An isolated [0001] nanowire with a diameter of 1.06 nm, made of trigonal Ni2Al3 (space group P-3m1, no. 164) (32-atom Al19Ni13 repeat unit) was studied in PBEsol on rescaled r2SCAN geometries (remark: this method missed its lab check on elements' work functions), where its work function equals 4.57 eV.
I-adsorbed Rh(111) (θ = 5.4 I/nm², initially adsorbate-free surface) (0.75 nm² surface cell) was studied in r2SCAN+rVV10 (remark: r2SCAN+rVV10's magnetism here may be an artefact; this method missed its lab check on level shifts), where its work function equals 4.34 eV and its ΔWF vs. unmodified surface equals -0.90 eV.
Cl-adsorbed Ru(10-10) (θ = 1.1 Cl/nm², initially adsorbate-free surface) (0.92 nm² surface cell) was studied in r2SCAN+rVV10 (remark: its electronic state is in doubt; r2SCAN+rVV10's magnetism here may be an artefact; this method missed its lab check on level shifts), where its work function equals 5.05 eV and its ΔWF vs. unmodified surface equals 0.19 eV.
Within DFT-r2SCAN, a self-supporting film (orientation (110), thickness 1.13 nm) of cubic ZrN (space group Fm-3m, no. 225) (7-layer slab) (remark: this method missed its lab check on elements' work functions; magnetic here, unlike the bulk, perhaps spuriously) is found to have a work function of 3.57 eV.
S/TiN(100) with 8.4 S atoms nm⁻² adsorbed on the originally clean surface (0.71 nm² surface cell) was studied in RPBE//r2SCAN+rVV10 (remark: a rebuilt layer, which a real surface needn't reach; the slab may be too thin), where its work function equals 5.35 eV and its ΔWF vs. unmodified surface equals 2.72 eV.
A self-supporting film (orientation (100), thickness 1.75 nm) of cubic CoSi (space group P2_13, no. 198) (32 atomic layers, both surfaces ending in Co/Si, truncated 0.87 Å above the next Co/Si layer, ordered top-side N adsorbate layer, 5.2 × 10¹⁴ atoms/cm²) was studied in RPBE on rescaled r2SCAN geometries (remark: this method missed its lab check on elements' work functions), where its electron work function W, mean of the top and bottom sides equals 4.68 eV.
Within rev-vdW-DF2//r2SCAN+rVV10, I-adsorbed W(110) (θ = 4.7 I/nm², initially adsorbate-free surface) (0.85 nm² surface cell) (remark: r2SCAN+rVV10 missed its lab check on level shifts) is found to have a work function of 4.12 eV and a ΔWF vs. unmodified surface of -0.88 eV.
A self-supporting film (orientation (111), thickness 1.19 nm) of cubic Ag (space group Fm-3m, no. 225) (5 atomic planes, ordered array of 6.9 H adatoms per nm² on the upper surface) was studied in DFT-r2SCAN (remark: this method missed its lab check on elements' work functions; the adsorbed layer is unstable against desorbing as molecules), where its electron work function W, mean of the top and bottom sides equals 4.48 eV.
A self-supporting film (orientation (101), thickness 0.75 nm) of tetragonal CuAl2 (space group I4/mcm, no. 140) (12-atomic-layer slab, Al-terminated on both sides, unrelaxed spacing of 0.34 Å to the subsurface Cu layer, ordered O adlayer of 4.3 atoms/nm² on the top surface) was studied in PBEsol on rescaled r2SCAN geometries (remark: this method missed its lab check on elements' work functions), where its electron work function W, mean of the top and bottom sides equals 4.49 eV.
Br-adsorbed Pd(111) (θ = 7.6 Br/nm², initially adsorbate-free surface) (0.79 nm² surface cell) was studied in RPBE//r2SCAN+rVV10 (remark: a rebuilt layer, which a real surface needn't reach; its electronic state is in doubt; r2SCAN+rVV10 missed its lab check on level shifts; r2SCAN+rVV10's magnetism here may be an artefact), where its work function equals 5.18 eV and its ΔWF vs. unmodified surface equals 0.15 eV.
A self-supporting film (orientation (001), thickness 2.88 nm) of tetragonal Al3Hf (space group I4/mmm, no. 139) (tI8 D0₂₂ lattice, 13 layers thick, both surfaces Al-terminated) was studied in DFT-r2SCAN (remark: this method missed its lab check on elements' work functions), where its work function equals 4.26 eV.
Within rev-vdW-DF2, the iridium (100) surface with adsorbed CH2CHCHCH2 (surface cell area 1.19 nm²) is found to have a Φ at 0.8 adsorbates per nm² of 5.06 eV, a mean atoms-in-molecules (Bader) net charge per adsorbate at 0.8 per square nanometre of -0.10 e, a Φ at 1.7 adsorbates per nm² of 4.51 eV, a mean atoms-in-molecules (Bader) net charge per adsorbate at 1.7 per square nanometre of -0.16 e, a Φ at 2.5 adsorbates per nm² of 4.24 eV and a mean atoms-in-molecules (Bader) net charge per adsorbate at 2.5 per square nanometre of -0.22 e.
Within RPBE on rescaled r2SCAN geometries, a self-supporting film (orientation (110), thickness 0.48 nm) of cubic ScAl (space group Pm-3m, no. 221) (2-layer slab) (remark: this method missed its lab check on elements' work functions) is found to have a work function of 3.21 eV.
Within PBEsol on rescaled r2SCAN geometries, a self-supporting film (orientation (100), thickness 0.67 nm) of tetragonal NbP (space group I4_1md, no. 109) (4 atomic planes, ordered array of 2.6 N adatoms per nm² on the upper surface) (remark: this method missed its lab check on elements' work functions) is found to have an electron work function W, mean of the top and bottom sides of 4.86 eV.